pentatungsten trisilicide [#129] by r2SCAN meta-GGA → calculated density 14.38 g cm⁻³, decomposition energy ΔEd (compound minus competing phases) 4 meV per atom, DOS(EF) 0.24 per eV per atom [experiment: W5Si3 (tetragonal, I4/mcm): density 14.86 g/cm³]
Al2 Rh3 Ta1 [#123] by r2SCAN meta-GGA → calculated density 10.76 g cm⁻³, decomposition energy ΔEd (compound minus competing phases) -8 meV per atom, cohesive energy per atom 6.22 eV per atom, DOS(EF) 0.29 per eV per atom
B1 Bi1 Hf2 [#194] by r²SCAN+rVV10 → calculated density 12.61 g cm⁻³, decomposition energy ΔEd (compound minus competing phases) -14 meV per atom, cohesive energy per atom 6.14 eV per atom, DOS(EF) 0.47 per eV per atom
tetragonal CaTiO3 [I4/mcm] by r²SCAN+rVV10 → calculated density 4.07 g cm⁻³, decomposition energy ΔEd (compound minus competing phases) 19 meV per atom, cohesive energy per atom 6.63 eV per atom [experiment: CaTiO3 (orthorhombic, Pnma): density 4.1 g/cm³]
In3 Pd1 [#63] by revTPSS → calculated density 8.96 g cm⁻³, DOS(EF) 0.30 per eV per atom
Ce1 Nb3 O9 [#51] by r2SCAN meta-GGA → calculated density 5.20 g cm⁻³, decomposition energy ΔEd (compound minus competing phases) 18 meV per atom, cohesive energy per atom 6.86 eV per atom
CoAu3Sb8 [R-3] by r2SCAN meta-GGA → calculated density 9.44 g cm⁻³, decomposition energy ΔEd (compound minus competing phases) 18 meV per atom, cohesive energy per atom 3.01 eV per atom, DOS(EF) 0.47 per eV per atom
CaZr2ON2 [P4/nmm] by r2SCAN meta-GGA → calculated density 5.90 g cm⁻³, decomposition energy ΔEd (compound minus competing phases) 62 meV per atom, cohesive energy per atom 6.63 eV per atom, DOS(EF) 0.25 per eV per atom
Cd1 Li2 O4 Si1 [#121] by r2SCAN meta-GGA → calculated density 4.21 g cm⁻³, cohesive energy per atom 4.89 eV per atom
beta-magnesium orthosilicate by r2SCAN meta-GGA → calculated density 3.49 g cm⁻³, decomposition energy ΔEd (compound minus competing phases) 37 meV per atom, cohesive energy per atom 5.81 eV per atom [experiment: density 3.47 g/cm³ (β, 298 K)]
Hf1 O6 Sb1 Sr1 Tl1 [#216] by r2SCAN meta-GGA → calculated density 8.48 g cm⁻³, decomposition energy ΔEd (compound minus competing phases) 53 meV per atom, cohesive energy per atom 5.46 eV per atom
In(HF)(HF2)F2 [P-1] by optB86b-vdW → calculated density 3.56 g cm⁻³, decomposition energy ΔEd (compound minus competing phases) 33 meV per atom
WMo2C2O2 [R-3m] by r2SCAN meta-GGA → calculated density 9.31 g cm⁻³, decomposition energy ΔEd (compound minus competing phases) 275 meV per atom, cohesive energy per atom 6.46 eV per atom, DOS(EF) 0.21 per eV per atom
BaBe13 [Fm-3c] by r2SCAN meta-GGA → calculated density 2.82 g cm⁻³, cohesive energy per atom 3.64 eV per atom, DOS(EF) 0.11 per eV per atom
Zn4Se3F2 [I41/amd] by r²SCAN+rVV10 → calculated density 5.11 g cm⁻³, decomposition energy ΔEd (compound minus competing phases) 35 meV per atom, cohesive energy per atom 3.24 eV per atom
cubic cesium potassium antimonide by r²SCAN+rVV10 → calculated density 3.54 g cm⁻³, decomposition energy ΔEd (compound minus competing phases) -33 meV per atom, cohesive energy per atom 1.95 eV per atom
Ba3 O13 Rb2 Rh1 Ta3 [#63] by r²SCAN+rVV10 → calculated density 7.60 g cm⁻³, decomposition energy ΔEd (compound minus competing phases) 3 meV per atom, cohesive energy per atom 6.40 eV per atom
Ge1 Nb1 [#198] by r2SCAN meta-GGA → calculated density 8.11 g cm⁻³, decomposition energy ΔEd (compound minus competing phases) 68 meV per atom, cohesive energy per atom 5.53 eV per atom, DOS(EF) 0.36 per eV per atom
In1 Ni4 Y1 [#186] by r2SCAN meta-GGA → calculated density 8.50 g cm⁻³, decomposition energy ΔEd (compound minus competing phases) 23 meV per atom, cohesive energy per atom 4.53 eV per atom, DOS(EF) 0.51 per eV per atom
Lu1 Ni4 Sn1 [#216] by r2SCAN meta-GGA → calculated density 10.56 g cm⁻³, decomposition energy ΔEd (compound minus competing phases) 8 meV per atom, cohesive energy per atom 4.73 eV per atom, DOS(EF) 0.69 per eV per atom
La2 O10 Ti3 Tl2 [#139] by r²SCAN+U+rVV10 → calculated density 7.10 g cm⁻³, decomposition energy ΔEd (compound minus competing phases) -2 meV per atom
TlYO2 [R-3m] by r2SCAN meta-GGA → calculated density 8.00 g cm⁻³, decomposition energy ΔEd (compound minus competing phases) 103 meV per atom, cohesive energy per atom 5.54 eV per atom
Rh1 Te8 Zr4 [#164] by r2SCAN meta-GGA → calculated density 6.79 g cm⁻³, decomposition energy ΔEd (compound minus competing phases) 44 meV per atom, cohesive energy per atom 4.53 eV per atom, DOS(EF) 0.47 per eV per atom
Cs1 Nb1 Se2 [#194] by r²SCAN+rVV10 → calculated density 6.34 g cm⁻³, decomposition energy ΔEd (compound minus competing phases) 119 meV per atom, cohesive energy per atom 4.36 eV per atom